When Ag2MgGeS4 (space group I-42m) is calculated with r2SCAN, averaged at 300 K, over all directions, the average hole effective mass is 1.31 m_0.
When AgGeTe<sub>3</sub>Tm (space group P3m1) is calculated with r2SCAN+rVV10, without spin-orbit coupling, averaged at 300 K, over all directions, the average hole effective mass is 0.33 m_0.
When AlInMgO<sub>8</sub>Zn<sub>4</sub> (space group Pm) is calculated with r2SCAN, averaged at 300 K, over all directions, the average hole effective mass is 2.09 m_0.
When GaAlSi2As2 (space group P63mc) is calculated with r2SCAN+rVV10, without spin-orbit coupling, averaged at 300 K, over all directions, the average hole effective mass is 0.60 m_0.
We ran r2SCAN, averaged at 300 K, over all directions on K2SnSi3O9·H2O (space group P21/c) and found that its average hole effective mass is 13.06 m_0.
We ran r2SCAN+rVV10, averaged at 300 K on Hg3Cd5As4Br4 (space group P2/m) and found that its average hole effective mass is 0.44 m_0.
We ran r2SCAN+rVV10, without spin-orbit coupling, averaged at 300 K, over all directions on AsPPt (space group P2<sub>1</sub>3) and found that its average hole effective mass is 0.23 m_0.
When fluorite HfO<sub>2</sub> is calculated with r2SCAN, averaged at 300 K, over all directions, the average hole effective mass is 0.73 m_0.
We ran r2SCAN, averaged at 300 K, over all directions on pseudowollastonite-type GeO<sub>3</sub>Sr and found that its average hole effective mass is 4.42 m_0.
When antimonselite (Sb<sub>2</sub>Se<sub>3</sub>) is calculated with r2SCAN+rVV10, without spin-orbit coupling, averaged at 300 K, over all directions, the average hole effective mass is 0.91 m_0.
We ran r2SCAN, averaged at 300 K, over all directions on MgO<sub>4</sub>Zn<sub>3</sub> (space group Pmn2<sub>1</sub>) and found that its average hole effective mass is 2.63 m_0.
When O<sub>4</sub>Tl<sub>2</sub>W (space group Pnma) is calculated with r2SCAN, without spin-orbit coupling, averaged at 300 K, over all directions, the average hole effective mass is 2.58 m_0.
When Br<sub>2</sub>Ca<sub>2</sub>O (space group P2<sub>1</sub>/m) is calculated with r2SCAN, averaged at 300 K, over all directions, the average hole effective mass is 3.04 m_0.
When RaAg2GeS4 (space group I222) is calculated with r2SCAN, averaged at 300 K, over all directions, the average hole effective mass is 0.52 m_0.
When Ba<sub>3</sub>O<sub>5</sub>S<sub>2</sub>Sn<sub>2</sub> (space group P4/mmm) is calculated with r2SCAN+rVV10, averaged at 300 K, the average hole effective mass is 0.96 m_0.
We ran r2SCAN, averaged at 300 K, over all directions on CsH<sub>4</sub>O<sub>5</sub>Sb (space group P-1) and found that its average hole effective mass is 22.56 m_0.